formula  space group  system  theory  remark  result
Co1 O2 Sn1  Pmmm  -  DFT (PBE)  doubtful  formation energy -0.6 eV per atom
Bi1 Li2 Nb1 O6  Amm2  -3% uniaxial strain parallel to [010]  DFT (PBEsol)  -  volume 15 Å³ per atom
Ba1 Fe1 Mn2 O6  C2/m  -  PBE+U  -  formation energy -2.1 eV per atom
Al1 La2 O6 Sc1  P4/mmm  -  DFT (r2SCAN)  -  lattice constant a 3.950 Å; lattice constant c 7.762 Å; density 6.113 g/cm³; mean distance to the nearest neighbour 2.075 Å
chalcopyrite AgAlTe2  -  biaxial ε_∥ = +1.5%, (001) plane  DFT (PBE)  doubtful  mean electronic relative permittivity 8.829; long-wavelength refractive index (mean over directions) 2.971
ordered Ba0.5Ca0.5Hf0.5Ti0.5O3  I-4  biaxial ε_∥ = -4.5%, (001) plane  hybrid DFT (HSE06)  -  theoretical band gap 4.8 eV
F6 In1 Sc1 Tl2  Fm-3m  -  DFT (PBEsol)  -  electron effective mass 0.53 electron masses
As1 Ga1 Ni1  F-43m  in the NiSiAs lattice  DFT (r2SCAN)  -  density of states within about 0.2 eV of the Fermi level 0.300 states/eV per atom; mean Fermi velocity 6.992 10⁵ m/s; largest spin moment on one atom 0.000 μB